First-principles data

| compound | system | theory | remark | activation barrier (from the adsorbed state) [eV] |
|---|---|---|---|---|
| clean platinum (111) surface | reaction HfCp2Cl2 → Hf(C5H5)Cl2* + C5H5* (HfCp2Cl2 = dichlorobis(cyclopentadienyl)hafnium), 1.07 nm² cell | RPBE//r²SCAN+rVV10 | r2SCAN+rVV10 missed its lab check on barriers; a lower, reacted state exists; its electronic state is in doubt; the saddle covers only part of the step; the saddle may be that of another motion | 0.19 |